DFT results

Compound; Symmetry; Case; Theory; Remark; Result
Ru2Al3; P-3m1; -; GGA-PBEsol; without LO-TO splitting; highest zone-center phonon 372 cm-1
BeZnI2Br2; C2; -; LAK; doubtful: it includes the strain energy of another functional's geometry; energy of mixing from BeZnI4 and BeZnBr4 in the I222 structure 3.196 meV/atom
B3As2Sb; P-4m2; -; PET-MAD-S 1.6 (machine-learned potential); -; formation energy 0.07 eV/atom
AlB4N5; I-4; +1.5% biaxial strain in the (001) plane; HSE; -; theoretical smallest direct gap 6.348 eV
V2MoMn; P4/mmm; -; HSE; -; volume 12.9 Å³/atom
W3V; P4/mmm; -; TM; doubtful; density of states within about 0.2 eV of the Fermi level 0.379 states/eV per atom
BaLu2O4; Fd-3m; -; optB88-vdW; doubtful: it includes the strain energy of another functional's geometry; formation energy -3.59 eV/atom
Ag4Si; Cmmm; -; PET-MAD-S 1.6 (machine-learned potential); -; bulk modulus 85 GPa
In3NP2; C222; -; r²SCAN; -; lowest optical phonon at the zone centre (negative if imaginary) 65.41 cm⁻¹
CuCNSe; R3m; on the lattice of CuCNS; GGA-PBEsol; without LO-TO splitting; highest zone-center phonon 2251 cm-1
NbV3O10; Pm; -; HSE06+D3(BJ); -; theoretical band gap 3.13 eV
LaYCuZn; F-43m; on the lattice of LaYAgZn; SOGGA; -; "density of states within about 0.2 eV of the Fermi level 1.010 states/eV per atom; mean Fermi velocity 3.087 10⁵ m/s"
SrCaMgS3; C2/c; -; GGA-PBEsol; -; "transverse speed of sound in a polycrystal 3.500 km/s; elastic Debye temperature 411.4 K"
CuGa2S4; I-4; -; LDA; -; density of states within about 0.2 eV of the Fermi level 0.826 states/eV per atom
half-Heusler TaIrSn; -; -; rev-vdW-DF2; -; formation energy -0.37 eV/atom
Hf2CrMn3; R-3m; +1.5% uniaxial strain along [1-100], other dimensions held; r2SCAN+rVV10; doubtful; "density of states within about 0.2 eV of the Fermi level 0.644 states/eV per atom; spin polarisation near the Fermi level 0.86 %; largest spin moment on one atom 2.834 μB"